Relaxed structures from a DFT study of As on Ga's site at the Ga core of the perfect 60° dislocation in GaP (F-43m)

They can include metastable forms and reference structures, such as a clean host or a free molecule. Learned potentials proposed many of the starting structures, and made any amorphous part.

The defect in the dipole's cell (AsGa287P288, charge -2), relaxed in r2SCAN:
576
Lattice="18.2202 -18.9769 -0.8794 21.7806 18.9769 0.4988 0 0 15.4207" pbc="T T T"
P 23.844 -0.414 -0.21
P 22.123 -3.567 -0.003
Ga 17.622 -2.771 -0.016
Ga 24.343 -2.752 0.001
P 20.064 -6.727 0.142
Ga 22.283 -5.932 0.12
P 15.472 -3.612 0.068
P 29.187 -3.28 0.135
P 19.85 -16.207 0.188
Ga 22.137 -15.409 0.188
P 22.295 -13.036 0.216
Ga 17.842 -12.262 0.248
Ga 24.569 -12.272 0.232
P 17.895 -9.898 0.246
P 24.622 -9.877 0.209
Ga 20.112 -9.093 0.202
Ga 26.877 -9.06 0.245
P 26.885 -6.642 0.179
Ga 15.633 -5.961 0.203
Ga 29.138 -5.723 0.231
Ga 15.446 -15.445 0.252
P 15.625 -13.081 0.308
P 10.668 -0.659 0.264
Ga 13.515 -9.136 0.364
P 13.468 -6.804 0.363
Ga 11.19 -2.929 0.384
Ga 31.687 -2.567 0.377
P 11.321 -9.918 0.493
Ga 9.108 -6.132 0.592
P 38.913 -0.423 0.612
P 32.188 -0.299 0.61
Ga 34.464 0.342 0.587
P 6.884 -6.777 0.7
P 9.101 -3.842 0.707
Ga 4.986 -2.743 0.842
P 35.008 2.696 0.814
Ga 29.144 0.789 0.864
Ga 33.098 6.74 0.933
P 5.528 -0.424 1.033
Ga 7.875 0.301 1.043
Ga 1.181 0.423 1
Ga 30.859 3.739 0.985
P 8.49 2.635 1.105
P 30.887 6.056 1.06
Ga 28.663 9.884 1.14
Ga 10.913 3.323 1.23
P 10.881 5.779 1.209
Ga 26.481 6.839 1.249
P 13.134 9.087 1.224
P 26.449 9.161 1.245
P 28.688 3.06 1.269
P 24.333 5.945 1.333
Ga 13.127 6.664 1.279
P 19.876 9.076 1.332
Ga 15.392 9.877 1.293
Ga 22.092 9.885 1.316
P 22.149 12.248 1.333
P 15.456 12.263 1.283
Ga 17.725 13.035 1.335
Ga 24.361 13.076 1.303
P 15.626 2.727 1.413
Ga 17.845 3.54 1.448
Ga 24.487 3.585 1.397
P 17.697 5.911 1.363
Ga 19.917 6.709 1.367
P 17.924 15.4 1.384
P 24.538 15.432 1.372
Ga 20.206 16.212 1.405
P 13.869 -0.512 1.497
P 22.323 2.752 1.477
Ga 16.02 0.368 1.595
P 20.528 -0.423 1.684
P 27.234 -0.292 1.729
Ga 22.702 0.4 1.679
P 18.76 -3.578 1.933
Ga 20.95 -2.771 1.897
P 25.585 -3.498 1.965
Ga 14.352 -2.812 1.976
Ga 27.836 -2.596 1.972
Ga 18.77 -15.409 2.12
Ga 21.184 -12.244 2.143
P 21.239 -9.873 2.131
Ga 23.481 -9.083 2.126
P 16.738 -6.757 2.13
P 23.45 -6.703 2.062
Ga 18.93 -5.94 2.062
Ga 25.689 -5.877 2.08
P 16.527 -16.239 2.153
P 18.942 -13.044 2.164
Ga 14.542 -12.292 2.248
P 27.999 -9.909 2.191
Ga 16.788 -9.115 2.178
P 30.27 -6.605 2.189
P 14.59 -9.937 2.276
Ga 12.373 -6.035 2.306
Ga 32.562 -5.87 2.319
P 12.261 -3.714 2.291
P 32.723 -3.493 2.336
Ga 10.223 -9.164 2.44
Ga 35.061 -2.755 2.435
P 10.203 -6.856 2.493
P 35.58 -0.423 2.503
Ga 37.854 0.391 2.536
Ga 5.846 -5.962 2.652
P 5.938 -3.624 2.745
Ga 8.15 -2.968 2.675
Ga 33.997 3.522 2.771
P 34.106 5.888 2.844
P 2.217 -0.394 2.923
P 8.771 -0.701 2.996
Ga 4.505 0.416 2.958
P 5.01 2.756 2.992
P 31.698 2.934 3.016
Ga 7.363 3.48 3.027
P 7.465 5.878 3.046
Ga 29.782 6.833 2.998
P 29.769 9.147 3.043
Ga 9.751 6.636 3.115
Ga 12.011 9.941 3.129
As 30.6 0.855 3.194
P 12.175 2.613 3.196
Ga 27.647 3.81 3.202
P 14.305 5.888 3.23
P 27.576 6.121 3.166
P 16.522 9.077 3.232
P 23.185 9.093 3.239
Ga 25.373 9.93 3.187
P 25.412 12.269 3.218
Ga 12.626 0.242 3.314
P 25.577 2.81 3.344
Ga 14.413 3.497 3.3
P 21.04 5.92 3.302
Ga 16.547 6.695 3.275
Ga 23.233 6.734 3.261
Ga 18.763 9.866 3.257
P 18.829 12.236 3.262
Ga 21.068 13.042 3.269
P 21.268 15.405 3.323
Ga 23.512 16.244 3.314
P 19.008 2.747 3.4
Ga 21.2 3.557 3.386
P 17.199 -0.426 3.571
P 23.875 -0.395 3.633
Ga 19.377 0.392 3.574
Ga 26.034 0.477 3.578
Ga 17.624 -2.768 3.84
Ga 24.351 -2.735 3.849
P 15.474 -3.607 3.923
P 22.132 -3.557 3.852
P 19.847 -16.206 4.039
Ga 22.136 -15.408 4.041
P 20.069 -6.72 3.997
P 26.885 -6.636 4.032
Ga 22.289 -5.923 3.974
P 29.169 -3.277 3.984
Ga 15.481 -15.425 4.089
P 22.295 -13.035 4.07
Ga 17.849 -12.253 4.096
Ga 24.57 -12.27 4.087
P 17.899 -9.891 4.1
P 24.623 -9.873 4.063
Ga 20.116 -9.086 4.055
Ga 26.879 -9.057 4.099
Ga 15.637 -5.955 4.057
Ga 29.141 -5.731 4.084
P 10.669 -0.658 4.12
P 15.633 -13.066 4.159
Ga 13.523 -9.123 4.217
P 13.472 -6.794 4.217
Ga 11.191 -2.928 4.24
Ga 31.614 -2.605 4.229
P 11.33 -9.894 4.345
Ga 9.109 -6.131 4.448
Ga 34.549 0.428 4.414
P 38.898 -0.421 4.459
P 32.217 -0.262 4.473
P 6.885 -6.778 4.556
P 9.101 -3.842 4.563
Ga 4.989 -2.744 4.697
P 35.041 2.748 4.672
Ga 33.108 6.768 4.796
P 5.532 -0.425 4.885
Ga 7.877 0.301 4.897
Ga 1.174 0.424 4.851
P 30.871 6.192 4.939
P 8.492 2.635 4.96
Ga 30.823 3.917 4.964
Ga 28.664 9.883 4.997
Ga 10.915 3.324 5.084
P 10.882 5.78 5.063
Ga 13.128 6.666 5.134
Ga 26.486 6.838 5.113
P 13.135 9.09 5.077
P 26.451 9.16 5.105
Ga 15.392 9.882 5.147
P 15.456 12.273 5.135
P 28.665 3.165 5.162
P 17.698 5.911 5.217
P 24.334 5.954 5.193
Ga 19.918 6.708 5.223
P 19.878 9.076 5.187
Ga 22.094 9.883 5.172
P 22.151 12.246 5.188
Ga 17.728 13.035 5.189
Ga 24.364 13.074 5.161
P 17.928 15.4 5.236
P 24.541 15.43 5.226
P 15.627 2.728 5.269
P 22.321 2.754 5.333
Ga 17.846 3.54 5.303
Ga 24.476 3.598 5.257
Ga 20.208 16.212 5.257
P 13.87 -0.511 5.353
Ga 29.204 0.935 5.375
P 20.542 -0.417 5.539
P 27.239 -0.277 5.526
Ga 16.02 0.369 5.451
Ga 22.721 0.404 5.524
P 18.766 -3.569 5.788
P 25.595 -3.484 5.818
Ga 14.352 -2.811 5.832
Ga 20.957 -2.765 5.751
Ga 27.853 -2.591 5.843
P 23.457 -6.695 5.916
Ga 18.938 -5.929 5.917
Ga 25.697 -5.868 5.936
P 16.526 -16.234 6.005
Ga 18.773 -15.406 5.973
P 18.943 -13.04 6.016
Ga 21.186 -12.241 5.997
P 21.243 -9.868 5.985
P 28 -9.907 6.045
Ga 16.805 -9.095 6.034
Ga 23.485 -9.077 5.98
P 16.748 -6.741 5.986
P 30.271 -6.601 6.044
Ga 14.586 -12.247 6.106
P 14.611 -9.904 6.131
P 12.262 -3.712 6.147
Ga 12.375 -6.032 6.162
Ga 32.561 -5.859 6.166
P 32.715 -3.464 6.187
Ga 10.225 -9.159 6.299
Ga 35.066 -2.75 6.281
P 10.205 -6.852 6.35
P 35.554 -0.414 6.358
Ga 37.849 0.398 6.385
Ga 5.846 -5.964 6.509
Ga 8.15 -2.969 6.531
Ga 31.292 0.662 6.527
P 5.937 -3.625 6.601
Ga 34.066 3.634 6.624
P 34.166 5.967 6.699
P 2.223 -0.393 6.768
Ga 4.51 0.416 6.808
P 5.012 2.757 6.845
P 31.877 2.95 6.763
P 8.77 -0.702 6.852
Ga 7.364 3.48 6.881
P 7.466 5.879 6.901
Ga 29.773 6.873 6.897
P 29.763 9.177 6.919
Ga 9.752 6.637 6.969
Ga 12.013 9.941 6.983
Ga 25.375 9.925 7.05
P 12.175 2.613 7.051
Ga 27.606 3.831 7.093
P 14.305 5.888 7.085
P 27.573 6.137 7.05
Ga 16.546 6.694 7.128
Ga 23.234 6.735 7.124
P 16.524 9.075 7.082
P 23.186 9.093 7.098
Ga 18.764 9.865 7.111
P 18.832 12.234 7.114
P 25.413 12.266 7.077
Ga 21.071 13.041 7.122
Ga 12.625 0.242 7.17
P 25.555 2.815 7.211
Ga 14.413 3.497 7.155
Ga 21.2 3.557 7.245
P 21.041 5.92 7.159
P 21.273 15.404 7.174
Ga 23.516 16.246 7.166
P 19.009 2.747 7.256
P 17.203 -0.425 7.425
Ga 19.383 0.392 7.428
Ga 26.056 0.491 7.415
P 23.899 -0.394 7.484
P 22.137 -3.553 7.707
Ga 17.626 -2.767 7.694
Ga 24.359 -2.738 7.708
Ga 22.293 -5.921 7.829
P 15.475 -3.606 7.778
P 19.852 -16.203 7.891
Ga 22.139 -15.406 7.894
P 22.297 -13.033 7.923
Ga 24.571 -12.269 7.941
P 24.624 -9.872 7.918
Ga 20.122 -9.083 7.911
P 20.073 -6.716 7.852
P 26.888 -6.636 7.888
Ga 15.637 -5.954 7.913
Ga 29.144 -5.732 7.943
P 29.183 -3.275 7.853
Ga 15.492 -15.424 7.953
P 15.646 -13.061 8.016
Ga 17.859 -12.25 7.955
P 17.906 -9.887 7.956
Ga 26.88 -9.058 7.954
P 10.668 -0.658 7.976
Ga 13.521 -9.125 8.074
P 13.471 -6.795 8.073
Ga 11.191 -2.928 8.096
Ga 31.647 -2.622 8.134
P 11.326 -9.899 8.204
Ga 9.108 -6.131 8.306
P 38.919 -0.42 8.294
Ga 34.587 0.413 8.328
P 6.882 -6.77 8.42
P 9.101 -3.841 8.42
P 32.301 -0.314 8.357
P 35.056 2.755 8.52
Ga 4.988 -2.744 8.553
P 5.528 -0.424 8.741
Ga 1.188 0.426 8.694
Ga 30.894 3.802 8.726
Ga 33.107 6.761 8.651
Ga 7.875 0.301 8.754
P 8.489 2.635 8.815
P 30.884 6.106 8.772
Ga 10.913 3.323 8.939
P 10.881 5.779 8.918
P 13.134 9.089 8.932
Ga 28.658 9.895 8.87
P 28.729 3.039 8.956
Ga 13.128 6.664 8.988
Ga 26.483 6.833 8.994
P 19.877 9.076 9.042
P 26.45 9.157 8.974
Ga 15.392 9.879 8.994
Ga 22.092 9.885 9.029
P 22.15 12.249 9.044
P 15.457 12.269 8.978
Ga 17.729 13.034 9.039
Ga 24.362 13.078 9.016
P 15.626 2.727 9.124
Ga 24.47 3.592 9.137
P 17.697 5.91 9.071
P 24.331 5.95 9.056
Ga 19.916 6.708 9.079
P 17.932 15.401 9.081
P 24.539 15.434 9.082
Ga 20.215 16.214 9.106
P 13.869 -0.512 9.207
P 22.316 2.751 9.194
Ga 17.845 3.539 9.158
Ga 16.02 0.368 9.305
P 20.55 -0.418 9.39
P 27.186 -0.332 9.416
Ga 22.731 0.403 9.379
P 18.766 -3.57 9.642
Ga 20.957 -2.766 9.607
Ga 29.113 0.857 9.638
P 25.59 -3.502 9.679
Ga 14.351 -2.812 9.687
Ga 27.856 -2.638 9.724
Ga 18.784 -15.403 9.831
P 21.244 -9.869 9.841
Ga 23.485 -9.081 9.836
P 16.748 -6.743 9.84
P 23.454 -6.7 9.773
Ga 18.938 -5.93 9.772
Ga 25.693 -5.881 9.795
P 16.546 -16.23 9.863
P 18.951 -13.039 9.874
Ga 21.19 -12.241 9.853
P 27.998 -9.91 9.901
Ga 16.805 -9.096 9.889
P 30.271 -6.612 9.901
Ga 14.586 -12.249 9.96
P 14.611 -9.906 9.987
Ga 12.372 -6.036 10.018
Ga 32.569 -5.899 10.024
P 12.261 -3.715 10.002
P 32.747 -3.527 10.046
Ga 35.088 -2.76 10.138
Ga 10.222 -9.166 10.156
P 10.202 -6.858 10.206
P 35.666 -0.433 10.209
Ga 37.916 0.398 10.238
Ga 31.404 0.661 10.319
Ga 5.843 -5.96 10.371
Ga 8.148 -2.969 10.387
P 5.935 -3.622 10.46
Ga 34.08 3.625 10.477
P 2.215 -0.388 10.626
P 31.884 2.947 10.618
P 34.166 5.96 10.554
P 8.768 -0.702 10.708
Ga 4.503 0.418 10.664
P 5.007 2.758 10.702
Ga 7.361 3.48 10.737
Ga 29.792 6.825 10.73
P 7.463 5.878 10.756
Ga 9.75 6.635 10.825
P 29.769 9.14 10.766
Ga 12.011 9.934 10.839
P 12.173 2.612 10.906
Ga 27.684 3.739 10.946
P 14.304 5.887 10.94
P 27.599 6.064 10.891
P 16.521 9.075 10.934
Ga 25.368 9.935 10.905
P 25.409 12.273 10.933
Ga 12.624 0.24 11.025
Ga 14.412 3.496 11.01
P 21.036 5.919 11.015
Ga 16.545 6.694 10.982
Ga 23.229 6.734 10.982
P 23.182 9.094 10.954
Ga 18.762 9.866 10.965
P 18.829 12.236 10.968
Ga 21.067 13.045 10.977
P 21.269 15.409 11.03
Ga 23.512 16.25 11.021
P 19.005 2.746 11.112
P 25.585 2.794 11.061
Ga 21.196 3.554 11.105
P 17.203 -0.427 11.277
Ga 19.382 0.391 11.279
Ga 26.033 0.462 11.332
P 23.877 -0.409 11.351
Ga 17.624 -2.769 11.549
P 15.474 -3.609 11.633
P 22.13 -3.561 11.562
Ga 24.352 -2.752 11.569
P 20.069 -6.721 11.707
P 26.886 -6.642 11.746
Ga 22.288 -5.928 11.686
P 29.19 -3.286 11.717
P 19.848 -16.204 11.756
Ga 15.494 -15.427 11.808
Ga 22.136 -15.408 11.754
P 22.295 -13.035 11.782
Ga 17.858 -12.252 11.81
Ga 24.569 -12.272 11.798
P 17.903 -9.89 11.811
P 24.622 -9.876 11.774
Ga 20.119 -9.087 11.767
Ga 26.879 -9.062 11.811
Ga 15.635 -5.958 11.768
Ga 29.144 -5.738 11.801
P 10.667 -0.66 11.831
P 15.647 -13.065 11.871
Ga 13.518 -9.131 11.93
P 13.469 -6.8 11.929
Ga 11.19 -2.93 11.951
Ga 31.68 -2.663 11.969
P 11.323 -9.912 12.058
P 32.434 -0.393 12.074
Ga 34.674 0.39 12.149
Ga 9.107 -6.135 12.161
P 38.921 -0.419 12.176
P 6.885 -6.785 12.271
P 9.1 -3.845 12.275
Ga 4.984 -2.739 12.409
P 35.066 2.744 12.374
Ga 33.101 6.746 12.506
P 5.525 -0.421 12.597
Ga 7.872 0.301 12.608
Ga 1.186 0.425 12.564
Ga 30.864 3.769 12.593
P 30.881 6.078 12.628
P 8.488 2.635 12.67
Ga 28.665 9.873 12.716
Ga 10.912 3.322 12.795
P 10.88 5.778 12.773
Ga 13.127 6.662 12.844
Ga 26.49 6.822 12.815
P 13.133 9.085 12.788
P 26.452 9.148 12.81
P 15.461 12.251 12.841
P 28.731 2.951 12.865
P 17.694 5.911 12.927
P 24.336 5.941 12.903
Ga 19.913 6.709 12.934
P 19.873 9.077 12.897
Ga 15.394 9.868 12.854
Ga 22.088 9.887 12.883
P 22.146 12.251 12.899
Ga 17.728 13.03 12.898
Ga 24.358 13.082 12.871
P 17.935 15.396 12.946
P 24.535 15.437 12.938
P 15.625 2.726 12.979
P 22.325 2.75 13.044
Ga 17.842 3.539 13.014
Ga 24.489 3.581 12.987
Ga 20.214 16.215 12.967
P 13.869 -0.514 13.062
P 20.536 -0.422 13.245
Ga 16.02 0.367 13.159
Ga 22.713 0.399 13.239
P 27.194 -0.339 13.293
P 18.762 -3.574 13.498
P 25.578 -3.513 13.535
Ga 14.351 -2.814 13.542
Ga 20.952 -2.77 13.462
P 23.447 -6.709 13.628
Ga 18.935 -5.934 13.628
Ga 27.84 -2.635 13.575
P 16.522 -16.237 13.731
Ga 18.767 -15.409 13.694
P 18.941 -13.044 13.733
Ga 21.183 -12.246 13.711
P 21.238 -9.875 13.697
Ga 16.8 -9.101 13.744
Ga 23.48 -9.087 13.692
P 16.744 -6.747 13.696
Ga 25.685 -5.888 13.651
Ga 29.181 0.752 13.684
Ga 14.58 -12.257 13.813
P 14.607 -9.913 13.842
P 27.997 -9.912 13.757
P 30.269 -6.615 13.76
Ga 12.372 -6.039 13.873
Ga 32.566 -5.9 13.879
P 12.261 -3.717 13.857
P 32.741 -3.535 13.91
Ga 10.223 -9.17 14.009
Ga 35.071 -2.758 13.993
Ga 31.519 0.537 13.997
P 10.203 -6.862 14.061
P 35.615 -0.431 14.105
Ga 37.875 0.392 14.112
Ga 5.843 -5.962 14.217
Ga 8.148 -2.968 14.241
P 5.935 -3.623 14.311
Ga 34.061 3.608 14.329
P 31.888 2.873 14.449
P 34.164 5.945 14.406
P 2.219 -0.391 14.489
Ga 4.506 0.417 14.524
P 8.768 -0.701 14.562
P 5.01 2.757 14.559
Ga 7.362 3.479 14.593
P 7.464 5.877 14.612
Ga 29.79 6.814 14.581
P 29.773 9.131 14.621
Ga 27.664 3.803 14.75
P 27.58 6.111 14.735
Ga 9.75 6.634 14.681
Ga 12.009 9.935 14.695
Ga 25.372 9.927 14.748
P 12.173 2.612 14.761
P 14.304 5.887 14.796
Ga 16.545 6.694 14.841
Ga 23.233 6.733 14.828
P 16.521 9.074 14.797
P 23.183 9.093 14.804
Ga 18.761 9.866 14.823
P 18.827 12.236 14.828
P 25.41 12.268 14.781
Ga 21.066 13.045 14.834
Ga 12.625 0.241 14.879
P 25.594 2.781 14.912
Ga 14.411 3.496 14.866
P 21.039 5.918 14.867
P 21.267 15.408 14.89
Ga 23.511 16.248 14.88
P 19.007 2.746 14.965
Ga 21.2 3.554 14.954
P 17.199 -0.429 15.133
Ga 19.377 0.39 15.136
Ga 26.004 0.421 15.177
